| formula | symmetry | system | method | mean density of states in a window of roughly ±0.4 eV centred on EF [states/eV per atom] |
|---|---|---|---|---|
| LaFeAl4 | Pmma | - | r2SCAN+SOC | 0.574 |
| CaGe3Rh | I4mm | cadmium-on-calcium substitution, substitution level 1/5 | optB88-vdW | 0.374 |
| La6CN2O3 | C2/m | F substituting for O (site 1 of 2), 16.7% F | r2SCAN+D3(BJ)-ATM | 0.284 |
| bcc Cr | - | lutetium at a substitutional site, substitution level 1/32 | DFT (r2SCAN) | 0.641 |
| CaCuAs | P-6m2 | neutral O interstitial, 24-atom cell | DFT-LDA | 0.253 |
| OSc3Zr | Cm | neutral zirconium vacancy (12-fold site), periodic cell with 30 atoms | r2SCAN+SOC | 1.017 |
| C3La2MoW | Cm | - | DFT (PBEsol) | 0.479 |
| AsNi2Sn | Pmmn | - | rVV10 | 0.527 |